According to r²SCAN, Al₃GaAs₂Sb₂ [#156] (+3.38% shear strain between [0001] and [11-20]) (remark: without LO-TO splitting) has a highest Γ-point phonon frequency of 363 cm⁻¹. According to r²SCAN+rVV10, AsScSeTe2 [R-3m] (remark: without LO-TO splitting) has a highest Γ-point phonon frequency of 256 cm⁻¹.